r2SCAN+rVV10 with HSE06 band edges run on SnGeS₃ (P2₁/c, No. 14), praseodymium at the tin position (PrSn) (remark: 4f levels left out) finished: trap level Et − Ev (1+/1−) = 1.16 eV, trap depth Ec − Et (1+/1−) = 1.00 eV
r2SCAN+rVV10 with HSE06 band edges run on Ag₂GeTeS₂ (Imm2, No. 44), hydrogen at an interstitial site (Hᵢ), at the chemical potential limit most favorable to the defect finished: defect formation energy at the valence band maximum (q = +1) = 0.71 eV, defect formation energy at the valence band maximum (q = -1) = 2.35 eV
HSE06 run on Ca₂HfSnN₄(111) slab (P2/m, No. 10), 2 N termination above Ca₂HfSn, from the bulk band edges finished: VBM depth below vacuum = 4.16 eV
r2SCAN with HSE06 band edges run on La3Mo4O16F (P-1), Mg on La's site, site 2i at 0.22 0.72 0.38 (remark: further charges may be stable) finished: no. of unpaired electrons for defect charge 0 = 1, no. of unpaired electrons for defect charge -1 = 0.00
r2SCAN with HSE06 band edges run on double perovskite Sr₂MgUO₆, oxygen vacancy (VO), 4e site at (0.18, 0.21, 0.46), most favorable growth conditions for the defect (remark: further charges may be stable) finished: formation energy for EF in the middle of the band gap = 1.10 eV
r2SCAN run on KTlO2 (R-3m), (10-11) surface, ending in half a plane of K over O finished: displacement of surface potassium atoms away from the middle of the slab = 0.19 Å
r2SCAN run on YRhGe₂(103) slab (Immm, No. 71), YGe₂ termination above 2 Ge finished: WF = 4.02 eV
HSE06 run on anatase titanium dioxide, complex of hydrogen at an interstitial site and nitrogen at the oxygen position (Hᵢ–N_O) (remark: N_O–H_i(+6) may not be converged) finished: metastable trap level Et − Ev (7+/6+) = 0.81 eV, metastable trap depth Ec − Et (7+/6+) = 2.83 eV, metastable trap level Et − Ev (6+/5+) = 2.29 eV, metastable trap depth Ec − Et (6+/5+) = 1.36 eV